Computed values

When the LaS/3C-SiC (110) contact is calculated with r²SCAN, the areal energy density of the interface is 2.47 J m-2.

When amorphous SiO<sub>2</sub> deposited on Si (111), slab 2 of 3 is calculated with r2SCAN+rVV10 (remark: an idealized interface; not checked against measurements), the inverse areal capacitance of the interface with ions free to relax is 5.1 m²/F and the relaxed-ion interfacial contribution to the equivalent oxide thickness is 1.8 Å.

When V(110) on LaAlO3(11−20) (rhombohedral perovskite structure) is calculated with r2SCAN+rVV10 (remark: this method failed a lab check: a work of adhesion's change between two substrates), the work of separation is 2.37 J m-2, the min(W<sub>sep</sub>, 2γ_metal) is 2.37 J m-2 and the Young's contact angle is 101 degrees.

We ran dielectric-dependent PBE0 on the amorphous SmTaO<sub>4</sub>/GaN heterojunction (remark: a learned potential made the glass; 4f levels left out) and found that its computed energy gap of the insulator is 5.753 eV.

We ran r2SCAN+rVV10 with HSE06 band edges on the hcp Er (0001)/cubic ScN (100) contact (remark: this method failed a lab check: a barrier's change between two metals on one substrate; 4f levels left out) and found that its n-type Schottky barrier is -0.18 eV and its p-type Schottky barrier is 1.10 eV.

When Cr (110)/Li-terminated LiAlO<sub>2</sub> (101) (γ-LiAlO2 structure) is calculated with r2SCAN+rVV10 (remark: this method failed a lab check: a work of adhesion's change between two substrates), the work of separation is 0.98 J m-2, the min(W<sub>sep</sub>, 2γ_metal) is 0.98 J m-2 and the Young's contact angle is 133 degrees.

We ran r2SCAN+rVV10 on Rh (001)/ThO<sub>2</sub> (111) (fluorite structure) (remark: this method failed a lab check: a work of adhesion's change between two substrates) and found that its work of separation is 1.61 J m-2, its min(W<sub>sep</sub>, 2γ_metal) is 1.61 J m-2 and its Young's contact angle is 118 degrees.

We ran r2SCAN+rVV10 on tetragonal Zr<sub>3</sub>GeO<sub>8</sub> (001) deposited on cubic TaC (100) (remark: this method missed its lab check) and found that its static ε<sub>zz</sub> of the film (z along the normal) is 15.7.

We ran r2SCAN+rVV10 on Pm-3m LaAlO3(110), distorted by relaxation, on Im-3m W(110) (remark: an idealized interface; this method failed its lab check) and found that its inverse interface capacitance 1/C<sub>i</sub> (ions frozen) is -1.2 m²/F and its ΔEOT (frozen ions) is -0.4 Å.

When the amorphous Ga<sub>2</sub>Si<sub>2</sub>O<sub>7</sub>/InGaAs<sub>2</sub> heterojunction is calculated with dielectric-dependent PBE0 (remark: a learned potential made the glass; this method failed its lab check), the computed energy gap of the insulator is 6.837 eV.

We ran r2SCAN+rVV10 with HSE06 band edges on hexagonal AlN (10-10)/orthorhombic AlGaN<sub>2</sub> (010) [wurtzite (10-10)] and found that its valence-band edge of AlN above that of AlGaN<sub>2</sub> is -0.45 eV and its conduction-band edge of AlN above that of AlGaN<sub>2</sub> is 0.81 eV.

When amorphous Si<sub>3</sub>N<sub>4</sub> deposited on Si (100), slab 3 of 3 is calculated with r2SCAN+rVV10 (remark: an idealized interface; not checked against measurements), the inverse areal capacitance of the interface with ions free to relax is 6.4 m²/F and the relaxed-ion interfacial contribution to the equivalent oxide thickness is 2.2 Å.

We ran r2SCAN+rVV10 on Pbca HfO2(010) on Cmcm Gd3NbO7(010) and found that its work of separation is 1.73 J m-2, its minimum distance across the interface d<sub>min</sub> is 1.94 Å and its interfacial dipole is -0.25 eV.

We ran r2SCAN with hybrid band edges on the amorphous Mg<sub>0.6</sub>Be<sub>0.4</sub>O/GaN heterojunction (remark: a learned potential made the glass) and found that its valence-band offset ΔE<sub>v</sub> (barrier for holes) is 1.748 eV.

When Nb2Se on O-terminated diamond(111) is calculated with r²SCAN, the areal energy density of the interface is -5.56 J m-2.

When tetragonal CdZnTe<sub>2</sub> (100) [zincblende (110)]/tetragonal InGaSb<sub>2</sub> (112) [zincblende (110)], fit 3 is calculated with r2SCAN+rVV10 with HSE06 band edges (remark: not checked against measurements), the valence-band edge of CdZnTe<sub>2</sub> above that of InGaSb<sub>2</sub> is -0.76 eV and the conduction-band edge of CdZnTe<sub>2</sub> above that of InGaSb<sub>2</sub> is 0.65 eV.

When Cu(001) on YF3(010) (β-YF3 structure) is calculated with r2SCAN+rVV10 (remark: this method failed a lab check: a work of adhesion's change between two substrates), the work of separation is 0.44 J m-2, the min(W<sub>sep</sub>, 2γ_metal) is 0.44 J m-2 and the Young's contact angle is 141 degrees.

When monoclinic Pb<sub>2</sub>O<sub>3</sub> (100)/tetragonal BaSrTi<sub>2</sub>O<sub>6</sub> (100) [perovskite (110)] is calculated with r2SCAN+rVV10 with HSE06 band edges, the valence-band edge of Pb<sub>2</sub>O<sub>3</sub> above that of BaSrTi<sub>2</sub>O<sub>6</sub> is 1.20 eV and the conduction-band edge of Pb<sub>2</sub>O<sub>3</sub> above that of BaSrTi<sub>2</sub>O<sub>6</sub> is -0.11 eV.

When P63/mmc ScAl3C3(0001) on Pnma LaYO3(110) is calculated with r2SCAN+rVV10 with HSE06 band edges, the valence-band edge of ScAl<sub>3</sub>C<sub>3</sub> above that of LaYO<sub>3</sub> is 3.95 eV and the conduction-band edge of ScAl<sub>3</sub>C<sub>3</sub> above that of LaYO<sub>3</sub> is -1.68 eV.

When the SrHfO<sub>3</sub>/KTa<sub>0.25</sub>Nb<sub>0.75</sub>O<sub>3</sub> heterojunction, pseudomorphic on Ba<sub>0.5</sub>Ca<sub>0.5</sub>HfO<sub>3</sub>(001) is calculated with a dielectric-dependent hybrid+SOC (remark: this method failed a lab check: barrier for electrons), the conduction-band edge of KTa<sub>0.25</sub>Nb<sub>0.75</sub>O<sub>3</sub> above that of SrHfO<sub>3</sub> is -2.905 eV.

When cubic VN (100) deposited on orthorhombic BiInO<sub>3</sub> (110) is calculated with r2SCAN+rVV10 (remark: this method failed a lab check: work of separation), the work of separation is 0.78 J m-2.

We ran r2SCAN with HSE06 band edges on ZrSi on BeTe(001) (remark: this method failed a lab check: a barrier's change between two contacts on one III–V crystal; this method failed a lab check: a barrier's change between two nitrides or other such compounds on Si or Ge) and found that its n-type Schottky barrier is 1.55 eV and its p-type Schottky barrier is 0.85 eV.

We ran r2SCAN+rVV10 on cubic ZnSe<sub>2</sub> (100) deposited on tetragonal FeF<sub>2</sub> (001) and found that its work of separation is 0.71 J m-2, its minimum distance across the interface d<sub>min</sub> is 2.41 Å and its interfacial dipole is 0.89 eV.

When P-4m2 Ga2AsP(112) [zincblende (110)] on Pnma LaRhO3(100) is calculated with r2SCAN+rVV10 with HSE06 band edges, the valence-band edge of Ga<sub>2</sub>AsP above that of LaRhO<sub>3</sub> is 0.65 eV and the conduction-band edge of Ga<sub>2</sub>AsP above that of LaRhO<sub>3</sub> is 0.26 eV.

When Ni2Ga3 on CdZnTe2(001) is calculated with r2SCAN with HSE06 band edges (remark: this method failed its lab check), the n-type Schottky barrier is 0.64 eV and the p-type Schottky barrier is 0.84 eV.

When the fcc Rh (100)/orthorhombic SrSnO<sub>3</sub> (010) contact is calculated with r2SCAN+rVV10 with HSE06 band edges (remark: this method failed a lab check: a barrier's change between two metals on one substrate), the n-type Schottky barrier is 1.01 eV and the p-type Schottky barrier is 2.57 eV.

We ran r²SCAN on the amorphous HfO<sub>2</sub>/crystalline NbZr interface, with 2 interfacial O atoms per nm² (remark: a learned potential made the glass; this method failed its lab check) and found that its effective work function is 3.594 eV.

When Pnma YF3(111) on Im-3m Nb(110) is calculated with r2SCAN+rVV10 (remark: this method missed its lab check), the out-of-plane high-frequency dielectric constant of the film is 2.57.

When IrSn on Si(110) is calculated with r2SCAN with HSE06 band edges (remark: this method failed its lab check), the n-type Schottky barrier is 0.68 eV and the p-type Schottky barrier is 0.44 eV.

We ran HSE06+SOC on the InGaN (In fraction 0.0625)/AlGaN (Al fraction 0.5) heterojunction, pseudomorphic on In<sub>0.125</sub>Al<sub>0.875</sub>N(0001) and found that its conduction-band edge of Al<sub>0.5</sub>Ga<sub>0.5</sub>N above that of In<sub>0.0625</sub>Ga<sub>0.9375</sub>N is 0.764 eV, its computed E<sub>g</sub>(In<sub>0.0625</sub>Ga<sub>0.9375</sub>N) is 2.986 eV and its computed E<sub>g</sub>(Al<sub>0.5</sub>Ga<sub>0.5</sub>N) is 4.255 eV.

When the cubic ZrB<sub>12</sub> (110)/cubic HfO<sub>2</sub> (110) contact is calculated with r2SCAN+rVV10 with HSE06 band edges (remark: this method failed a lab check: a barrier's change between two metals on one substrate), the n-type Schottky barrier is 1.54 eV and the p-type Schottky barrier is 3.89 eV.

When the amorphous HfO<sub>2</sub>/crystalline V<sub>3</sub>AlN<sub>4</sub> interface, with 7 interfacial O atoms per nm² is calculated with r2SCAN with HSE06 band edges (remark: a learned potential made the glass; doubtful), the p-type Schottky barrier is 3.915 eV.